{"formula": "cubic zinc telluride", "xc": "HSE06", "d(Te–Zn) for the 4 closest Zn atoms [Å]": 2.66, "Te–Zn bond-stretching force constant (4 nearest Zn neighbours) [eV/Å²]": 3.4}